Calculated properties

## rhombohedral Nb3V2Mn7 in R3m
DFT-r2SCAN results
DOS(EF): 0.83 per eV per atom